First-principles data

According to PBEsol ΔSCF on r2SCAN+rVV10 geometries, a Co atom (in C12H10Co2O6; bonded to 6 C) of reacted dicobalt hexacarbonyl tert-butylacetylene (rearranged) on pristine AlN(10-10) (0.59 nm⁻² coverage) (remark: not checked against measurements; other products may be lower; less sure, as electrons probably drifted into a level that the hole pulls down; less sure for a transition metal in a compound) has a core-level Co 2p3/2 binding-energy shift (relative to Co bonded to 5 C and Co in gaseous CCTBA) of -1.14 eV.
At the PBEsol ΔSCF on r2SCAN+rVV10 geometries level, a Co atom (bonded to 5 C, and to 4 Mo of the surface) of intact adsorbed CoCp2 on bare Mo(110) (coverage 0.89 per nm²) (remark: not checked against measurements; partly dissociated, with a bond stretched by over 18%; less sure for a transition metal in a compound) shows a core-level Co 2p3/2 binding-energy shift (relative to Co bonded to 7 C in gaseous CoCp(CO)2, after adding the adsorbate-free surface's work function) of -3.01 eV.
At the PBEsol ΔSCF on r2SCAN+rVV10 geometries level, a surface Co atom (bonded to 9 Co, and to O and C of the adsorbate; 0.1 Å above the adsorbate-free surface's top heavy atom) beside the adsorbed product of the step W(CO)5* → W(CO)4* + CO* (earlier: W(CO)6 dissociates at its bond to CO) on clean (0001) surface of cobalt (1.19 nm⁻² coverage) (remark: its lab check passed, but had no case like this; the product may have lower forms; about the mean of a spin-split line) shows a core-level Co 2p3/2 binding-energy shift (relative to the substrate's own line) of -0.17 eV.
At the HSE06 ΔSCF on r2SCAN+rVV10 geometries level, a Co atom (in C12H10Co2O6; bonded to 6 C and Co) of reacted dicobalt hexacarbonyl tert-butylacetylene (rearranged) on pristine (-111) facet of m-HfO2 (0.76 nm⁻² coverage) (remark: not checked against measurements; other products may be lower; less sure, as electrons probably drifted into a level that the hole pulls down; less sure for a transition metal in a compound) shows a core-level Co 2p3/2 binding-energy shift (relative to Co bonded to 5 C and Co in gaseous CCTBA) of -0.13 eV.
At the HSE06 ΔSCF on r2SCAN+rVV10 geometries level, a Co atom (bonded to 7 C, and to Si of the surface) of intact adsorbed CoCp(CO)2 on dehydrated amorphous SiO2 with strained, exposed Si sites and 1.4 free OH/nm² (0.69 nm⁻² coverage) (remark: not checked against measurements; one small patch, and a learned potential made the glass; the surface is metastable, as it has a lower form; at best metastable, as a reacted form is lower; less sure for a transition metal in a compound) shows a core-level Co 2p3/2 binding-energy shift (relative to Co bonded to 7 C in gaseous CoCp(CO)2) of 1.18 eV.